First-principles data

clean (100) surface of silicon with p(2×2) ordering of buckled dimers, C atom (bonded to O and W, and to Si of the surface) of intact adsorbed W(CO)6, coverage 0.85 per nm² by r²SCAN on r²SCAN+rVV10 geometries (remark: at best metastable, as a reacted form is lower; less sure, as electrons probably drifted into a level that the hole pulls down) -> Bader charge of C (with the core hole, counting its charge) -0.58 e, adsorbate's gain of Bader electrons with the core hole (which overstates the charge transfer) 0.45
4H-silicon carbide, Mg incorporated on the Si sublattice adjacent to a C vacancy, on the hexagonal site of C and the quasi-cubic site of Si, net spin 0 μB at charge 0 and 1 μB at charge -1 by HISS (remark: such values missed their lab check) -> vertical emission energy if radiative (electron capture at charge 0) 0.61 eV, vertical photoionization energy (electron release from charge -1) 1.64 eV, vertical emission energy if radiative (hole capture at charge -1) 2.04 eV, vertical photoionization energy (hole release from charge 0) 3.07 eV
amorphous InGaZnO4 of low density (5.53 g/cm³), O atom (bonded to 3 In and 1 Ga at 1.93 to 2.34 Å), defect-free, quenched sample 7 by HSE06 on r²SCAN geometries (remark: such values missed their lab check; a learned potential made the glass) -> quadrupole coupling C_Q of ¹⁷O -1.87 MHz
AuTlSb (Pna21), r2SCAN structure, axes c < a < b by LAK (remark: without dispersion, so weakly bound layers or chains may lie too far apart) -> ballistic conductance per area (across the (001) plane) 0.0837 ×10¹⁵ S/m², ballistic conductance per area (across the (100) plane) 0.0747 ×10¹⁵ S/m², ballistic conductance per area (across the (010) plane) 0.124 ×10¹⁵ S/m², ballistic conductance per area (across the (110) plane) 0.0882 ×10¹⁵ S/m², ballistic conductance per area (across the (101) plane) 0.0850 ×10¹⁵ S/m², ballistic conductance per area (across the (011) plane) 0.0960 ×10¹⁵ S/m²